Calculations on SnGeO4 (Pnc2) with LAK (remark: doubtful: it includes the strain energy of another functional's geometry) yield a formation energy of -1.9 eV/atom. With DFT-PBE, we obtain for ordered Ge0.8Sn0.2Se (R-3m) a formation energy of -0.3 eV/atom. Calculations on AuAlSSe (R3m) with MACE-MPA-0 (machine-learned potential) (remark: doubtful: it includes the strain energy of another functional's geometry) yield a formation energy of -0.4 eV/atom. With rev-vdW-DF2, we obtain for Hf3Nb2N5 (R-3m) (remark: doubtful: it includes the strain energy of another functional's geometry) a formation energy of -1.7 eV/atom. Calculations on Ta2CSi (R-3m) with DFT-PBEsol yield a formation energy of -0.4 eV/atom. With DFT-r2SCAN, we obtain for MgCd2TeO6 (Fm-3m) a formation energy of -1.4 eV/atom. Calculations on TiTaW2Mo4 (P4/mmm) with PET-OMAD-S (machine-learned potential) yield a formation energy of -0.1 eV/atom. With DFT-PBEsol, we obtain for Ti2PdAu (Pmm2) a formation energy of -0.5 eV/atom. With DFT-PBE, we obtain for CoPtGeSi (P2_1) a formation energy of -0.3 eV/atom. With PET-OMat-S (machine-learned potential), we obtain for In4Al4N5P3 (Pm) a formation energy of -0.4 eV/atom. Calculations on hP12-tungsten diboride (P6_3/mmc) with DFT-PBE yield a formation energy of -0.3 eV/atom. Calculations on Mg3Cu2O5 (I4/mmm) with TPSS (remark: doubtful: it includes the strain energy of another functional's geometry) yield a formation energy of -1.9 eV/atom. With LAK, we obtain for Zn5S4Se (I-4m2) (remark: doubtful: the cell isn't fully relaxed) a formation energy of -1.1 eV/atom. Measurements on ZnSiO3 (phase not stated) find a formation enthalpy of -1262 kJ/mol. Calculations on zinc metasilicate (C2/m) with DFT (LDA) (remark: doubtful: it includes the strain energy of another functional's geometry) yield a formation energy of -2.4 eV/atom. With LAK, we obtain for Ru3CN2 (Amm2) (remark: doubtful: it includes the strain energy of another functional's geometry) a formation energy of 0.6 eV/atom. Calculations on Mn6IrNi (P4/mmm) with MACE-MPA-0 (machine-learned potential) yield a formation energy of -0.1 eV/atom.